Calculated properties

Compound & Symmetry & System & Functional & Remark & Result \\
\hline
VKCs$_{2}$Br$_{6}$ & Fm$\bar{3}$m & on the lattice of Cs2KVCl6 & TM & - & spin polarization P close to the Fermi level 100 %; maximum spin magnetic moment on a single atom 1.835 μ_B \\
Al4Co5 & I4/mmm & on the lattice of Fe4Co5 & HSE12s & doubtful & spin polarization P close to the Fermi level -3.25 % \\
Fe$_{2}$Ba$_{3}$GeO$_{9}$ & P$\bar{3}$m1 & - & BLYP & - & spin polarization P close to the Fermi level -1.98 %; maximum spin magnetic moment on a single atom 3.121 μ_B \\
Fe$_{3}$HoB$_{2}$ & P6/mmm & - & GGA-PBEsol & - & spin polarization P close to the Fermi level -62.86 %; maximum spin magnetic moment on a single atom 3.661 μ_B \\
CsTiS2 & R3m & - & rVV10 & - & spin polarization P close to the Fermi level 66.63 %; maximum spin magnetic moment on a single atom 0.768 μ_B \\
Co$_{3}$Ti$_{2}$Y & P4/mmm & on the lattice of YHf2Co3 & GGA-PBEsol & - & spin polarization P close to the Fermi level -1.94 %; maximum spin magnetic moment on a single atom 0.764 μ_B; E$_{MCA}$/V (easy axis positive) -0.309 MJ/m³ \\
Fe$_{17}$La$_{2}$ & R$\bar{3}$m & -2% biaxial strain in the (0001) plane & GGA-PBEsol & - & spin polarization P close to the Fermi level -3.76 %; maximum spin magnetic moment on a single atom 2.395 μ_B; strain energy 6.597 meV/atom; direction-averaged in-plane stress σ$_{ip}$ (positive for tension) -4.019 GPa \\
InFe$_{7}$N$_{2}$ & P4/mmm & - & r²SCAN & - & spin polarization P close to the Fermi level -66.67 %; maximum spin magnetic moment on a single atom 2.949 μ_B \\
Sr2HfNiO6 & #123 & -2.25% biaxial strain parallel to (110) & GGA-PBEsol & - & spin polarization P close to the Fermi level -12.14 %; maximum spin magnetic moment on a single atom 0.067 μ_B; strain energy 13.28 meV/atom; direction-averaged in-plane stress σ$_{ip}$ (positive for tension) -7.790 GPa \\
Ni$_{2}$Co$_{5}$Mn$_{3}$ & P3m1 & - & GGA-PBEsol & - & spin polarization P close to the Fermi level -7.70 % \\
hexagonal Mn$_{3}$Ge & - & +0.75% uniaxial strain along [0001] & r²SCAN & doubtful & spin polarization P close to the Fermi level -32.05 % \\
CuLa$_{2}$N$_{3}$ & Immm & - & LDA & doubtful & spin polarization P close to the Fermi level -13.81 % \\